formula & symmetry & case & theory & theoretical maximum bandgap in the neighbourhood of the Fermi energy [eV] & theoretical gap between the highest occupied and lowest unoccupied levels [eV] \\
\hline
Na$_2$CdSnO$_4$ & #10 & neutral Sn$_\text{Cd}$, 32-atom cell & DFT-HSE06 & 2.220 & 0.000 \\